Calculated properties

B2GP-PLYP-D3(BJ)//ωB97X-D3(BJ) run on gaseous PdCl2(tmeda), name: dichloro(tetramethylethylenediamine)palladium (remark: not checked against measurements) finished: vertical IP = 8.07 eV, ionization energy (adiabatic) = 8.09 eV, vertical electron affinity (VEA) = 0.31 eV, EA_adiab = 1.18 eV, vertical electron detachment energy of the anion = 2.22 eV
r2SCAN-D4//ωB97X-D3(BJ) run on gaseous ScCp2(SiH3), name: bis(cyclopentadienyl)(silyl)scandium (remark: not checked against measurements) finished: vertical IP = 7.43 eV, adiabatic IP (cation undergoes rearrangement) = 6.84 eV, vertical electron affinity (VEA) = 0.56 eV, EA_adiab = 0.85 eV, vertical electron detachment energy of the anion = 0.81 eV
PBE0-D3(BJ)//ωB97X-D3(BJ) run on gaseous W(O)Et4, name: tetraethyloxotungsten (remark: not checked against measurements) finished: vertical IP = 8.27 eV, adiabatic IP (cation undergoes rearrangement) = 6.86 eV, vertical electron affinity (VEA) = 0.58 eV, EA_adiab = 1.69 eV, vertical electron detachment energy of the anion = 2.00 eV
B2GP-PLYP-D3(BJ)//ωB97X-D3(BJ) run on gaseous CoH(iPr-amd), name: (N,N'-diisopropylacetamidinato)hydridocobalt (remark: not checked against measurements; not a one-electron transition, so may not be a spectrum's first strong band) finished: vertical IP = 7.57 eV
CCSD(T)//ωB97X-D3(BJ) run on gaseous ZrCl3(OEt), name: trichloro(ethoxo)zirconium (remark: not checked against measurements) finished: vertical IP = 11.32 eV, ionization energy (adiabatic) = 10.53 eV, vertical electron affinity (VEA) = 0.12 eV, EA_adiab = 0.93 eV, vertical electron detachment energy of the anion = 1.83 eV
B2GP-PLYP-D3(BJ)//ωB97X-D3(BJ) run on gaseous LaCl2(NHtBu), name: (tert-butylamido)dichlorolanthanum (remark: not checked against measurements) finished: vertical IP = 8.59 eV, adiabatic IP (cation undergoes rearrangement) = 7.80 eV, vertical electron affinity (VEA) = 0.87 eV, EA_adiab = 0.98 eV, vertical electron detachment energy of the anion = 1.07 eV
ωB97M-V//ωB97X-D3(BJ) run on gaseous NbF4(NEtMe), name: (ethylmethylamido)tetrafluoroniobium (remark: not checked against measurements) finished: vertical IP = 9.94 eV, vertical electron affinity (VEA) = 0.77 eV, EA_adiab = 1.69 eV, vertical electron detachment energy of the anion = 2.24 eV
B2GP-PLYP-D3(BJ)//ωB97X-D3(BJ) run on gaseous WCl5(NiPr2), name: pentachloro(diisopropylamido)tungsten (remark: not checked against measurements) finished: vertical IP = 9.45 eV, vertical electron affinity (VEA) = 3.16 eV, EA_adiab = 3.36 eV, vertical electron detachment energy of the anion = 3.43 eV
PBE0-D3(BJ)//ωB97X-D3(BJ) run on gaseous Co(CF3)(CO)4, name: tetracarbonyl(trifluoromethyl)cobalt (remark: not checked against measurements; the double hybrid and the other functionals disagree) finished: vertical IP = 8.94 eV, ionization energy (adiabatic) = 8.17 eV, vertical electron affinity (VEA) = 0.50 eV, EA_adiab = 1.33 eV, vertical electron detachment energy of the anion = 2.46 eV
CCSD(T)//ωB97X-D3(BJ) run on gaseous Y(OMe)3, name: trimethoxoyttrium (remark: not checked against measurements) finished: vertical IP = 9.50 eV, ionization energy (adiabatic) = 8.86 eV, vertical electron affinity (VEA) = 0.25 eV, EA_adiab = 0.47 eV, vertical electron detachment energy of the anion = 0.69 eV